Calculated properties

MS-PBEl predicts that Zr2MoAu [Fm-3m] has a density of states N(E) averaged over approximately EF ± 0.2 eV of 0.786 states/eV per atom and a Fermi-surface average of vF of 4.154 10⁵ m/s. SevenNet-0 (machine-learned potential) predicts that Mo4VRu [P4/mmm] has a volume per atom of 15.2 Å³ per atom. DFT-PBEsol gives MgSrS2O8 [No. 164] (remark: doubtful) a reciprocal of the direction-averaged inverse hole effective mass of 2.320 m0. WC predicts that AuCuIn2 [No. 38] has a density of states N(E) averaged over approximately EF ± 0.2 eV of 0.335 states/eV per atom. DFT-PBEsol predicts that cadmium metastannate [No. 11] has an E_form of -1.41 eV per atom. DFT-HSE06 predicts that wurtzite ZnSe [P63mc] (+3% uniaxial strain along [1-100]) has a computed Eg of 2.35 eV. In experiments on unstrained ZnSe (wurtzite, P63mc), the band gap is 2.8 eV (0 K, direct). DFT-HSE06 gives Al3InN4 [No. 38] (uniaxial [100] strain of -1.6%) a computed Eg of 3.12 eV. DFT-r2SCAN gives GaAgNiLa [No. 160] an E_form of -0.36 eV per atom. r²SCAN+D3(BJ) predicts that RaAs2O6 [No. 162] has an ε(0) of 10.0. r²SCAN+D3(BJ) predicts that MoTaS3Te [No. 156] has a volume per atom of 20.3 Å³ per atom. LDA+U predicts that AlVO4 [F-43m] (at 1.5 GPa) has a volume per atom of 20.7 Å³ per atom. r²SCAN+SOC predicts that Zn3MoN4 [Pmn21] (-1% biaxial strain in the (001) plane) has a computed Eg of 2.43 eV.